According to r2SCAN, tetragonal TiBa4Li4B30 in P4/m, No. 83 has a largest atomic moment of 0.78 μB, a magnetisation of 0.00 T, a size of the spin polarisation at Fermi level of 0.00 % and a lead of parallel spins over the best other order of -20.2 meV per magnetic atom.
At the r2SCAN level, rhombohedral Sn2V3 in R-3m, No. 166 shows a largest atomic moment of 1.74 μB, a magnetisation of 0.00 T, a size of the spin polarisation at Fermi level of 0.00 % and a lead of parallel spins over the best other order of -38.3 meV per magnetic atom.
At the r2SCAN+rVV10 level, tetragonal Bi2VLu in I4/mmm, No. 139 shows a largest atomic moment of 1.90 μB, a magnetisation of 0.00 T, a size of the spin polarisation at Fermi level of 0.00 % and a lead of parallel spins over the best other order of -169 meV per magnetic atom.
At the HSE06 level, rhombohedral Sn3Fe4Ba4K2O17 in R32, No. 155 shows a largest atomic moment of 3.74 μB, a magnetisation of 0.00 T and a lead of parallel spins over the best other order of -216 meV per magnetic atom.